DFT results

Sc2TaPt9 (P4/mmm) by r2SCAN → crystal density 17.85 g/cc, formation energy ΔEcp relative to the most competing phases -7 meV per atom, atomisation energy per atom 6.59 eV atom⁻¹, total DOS at the Fermi energy 0.32 per eV per atom
MgNi2Pb (Fm-3m, cubic) by r2SCAN → crystal density 9.58 g/cc, formation energy ΔEcp relative to the most competing phases 147 meV per atom, atomisation energy per atom 3.44 eV atom⁻¹, total DOS at the Fermi energy 0.52 per eV per atom
ScOI (P21/c) by r2SCAN+rVV10 → crystal density 4.60 g/cc, atomisation energy per atom 5.67 eV atom⁻¹
CdSnN2 (R-3m) by r2SCAN+rVV10 → crystal density 8.52 g/cc, formation energy ΔEcp relative to the most competing phases 167 meV per atom, atomisation energy per atom 3.43 eV atom⁻¹
Se3Ta (P2_1/m, monoclinic) by optB86b-vdW → crystal density 8.12 g/cc, formation energy ΔEcp relative to the most competing phases 37 meV per atom, total DOS at the Fermi energy 0.26 per eV per atom
Cu4O12SbTa2Zn (P1, triclinic) by r2SCAN+U → crystal density 7.61 g/cc
Cu2Na4O8SnTi (P-1, triclinic) by r2SCAN+U → crystal density 4.85 g/cc, formation energy ΔEcp relative to the most competing phases 44 meV per atom
Au6LiMn (Fm-3m, cubic) by r2SCAN → crystal density 15.40 g/cc, formation energy ΔEcp relative to the most competing phases 18 meV per atom, atomisation energy per atom 3.45 eV atom⁻¹, total DOS at the Fermi energy 0.35 per eV per atom
O2SnSr (Pc, monoclinic) by r2SCAN → crystal density 5.69 g/cc, atomisation energy per atom 4.88 eV atom⁻¹
N4YZr3 (Pm-3m, cubic) by r2SCAN → crystal density 6.90 g/cc, formation energy ΔEcp relative to the most competing phases 51 meV per atom, atomisation energy per atom 6.96 eV atom⁻¹, total DOS at the Fermi energy 0.28 per eV per atom
CsGe3Hf3O16Rb2Ta (Cmc2_1, orthorhombic) by r2SCANh → crystal density 4.55 g/cc, formation energy ΔEcp relative to the most competing phases 37 meV per atom
Bi2Ca6Si (P2_1/c, monoclinic) by r2SCAN → crystal density 3.62 g/cc, formation energy ΔEcp relative to the most competing phases 134 meV per atom, atomisation energy per atom 3.08 eV atom⁻¹
ScTaN2 (P63/mmc) by r2SCAN → crystal density 9.83 g/cc, formation energy ΔEcp relative to the most competing phases -77 meV per atom, atomisation energy per atom 7.26 eV atom⁻¹, total DOS at the Fermi energy 0.01 per eV per atom
L11 CoPt (R-3m, rhombohedral) by r2SCAN → crystal density 15.75 g/cc, formation energy ΔEcp relative to the most competing phases 88 meV per atom, atomisation energy per atom 5.25 eV atom⁻¹, total DOS at the Fermi energy 0.87 per eV per atom [measured: CoPt (P4/mmm): density = 15.5 g/cm³ (equiatomic permanent-magnet alloy)]
AsPdTi6 (Pm-3, cubic) by r2SCAN → crystal density 6.12 g/cc, formation energy ΔEcp relative to the most competing phases 70 meV per atom, atomisation energy per atom 4.84 eV atom⁻¹, total DOS at the Fermi energy 0.72 per eV per atom
C2SiV3 (P6_3/mmc, hexagonal) by r2SCAN → crystal density 5.43 g/cc, formation energy ΔEcp relative to the most competing phases 63 meV per atom, atomisation energy per atom 6.22 eV atom⁻¹, total DOS at the Fermi energy 0.64 per eV per atom